Simulation summary

Q: What does rev-vdW-DF2 give for ordered Sn0.5Si1.5O3 [R3, #146]?
A: The me* is 1.39 mₑ.

Task: estimate the PBEsol result for Na2ThAs2 [P-3m1, #164].
Answer: me* 0.52 mₑ

Task: estimate the TPSS result for LuCuO2 [R-3m].
Answer: me* 0.62 mₑ

Task: estimate the PBEsol result for Pb2Zn3S5 [R3m] (at 3 GPa).
Answer: me* 0.77 mₑ

In the lab, HgSe (zinc blende, F-43m) at ambient pressure shows an electron mass of 0.03 m_e.
Task: estimate the rev-vdW-DF2 result for cinnabar-type HgSe [P3221] (at 1 GPa).
Answer: me* 1.47 mₑ

Q: What does r2SCAN give for BaZrPbO5 [C2/c, #15] (biaxial ε∥ = -0.5%, (100) plane)?
A: The me* is 0.40 mₑ.

Q: What does r2SCAN give for SrSbVO5 [P-1, #2] ((100) biaxial strain, ε∥ = -3%, ε⊥ = 0)?
A: The me* is 2.51 mₑ.

Task: estimate the PBEsol result for NaTlIn2Cl4 [P2/m] (remark: doubtful).
Answer: me* 0.37 mₑ

Task: estimate the r2SCAN result for Sr2YBiO2Te3 [Cm, #8].
Answer: me* 0.74 mₑ

Q: What does GLLB-SC give for C4H4O2 [P-1, #2] (under 2 GPa) (remark: doubtful)?
A: The me* is 3.36 mₑ.

Task: estimate the TASK result for aluminum telluride [I41md, #109].
Answer: me* 0.44 mₑ

Q: What does r²SCAN+D3(BJ) give for C4H5N3O2 [P1, #1] ([010] axis strained uniaxially by -1%) (remark: doubtful)?
A: The me* is 2.59 mₑ.